Calculations on a complex of a magnesium substitutional on zirconium and a niobium substitutional on zirconium in monoclinic ZrO2 (charge -1) with DFT (r2SCAN) (remark: such values missed their lab check) yield an initial-state O 1s binding-energy shift from the perfect crystal (one atom 4.1 Å from the defect's centre, the higher in value of 2 sorts there) of -0.14 eV.

Calculations on Ca on Y's site next to Si on Y's site in cubic Y2O3 (Ia-3) (charge 0, on the Y site with 6 O at 2.25 to 2.33 Å) with DFT (r2SCAN) (remark: such values missed their lab check) yield an initial-state O 1s binding-energy shift from the perfect crystal (one atom 1.1 Å from the defect's centre) of 0.37 eV, an initial-state O 1s binding-energy shift from the perfect crystal (mean over 2 atoms 2.6 Å from the defect's centre) of 0.80 eV, an initial-state O 1s binding-energy shift from the perfect crystal (one atom 2.7 Å from the defect's centre) of -0.23 eV, an initial-state O 1s binding-energy shift from the perfect crystal (one atom 2.9 Å from the defect's centre) of -0.31 eV, an initial-state O 1s binding-energy shift from the perfect crystal (one atom 3.0 Å from the defect's centre) of -0.19 eV and an initial-state O 1s binding-energy shift from the perfect crystal (one atom 3.4 Å from the defect's centre) of -0.53 eV.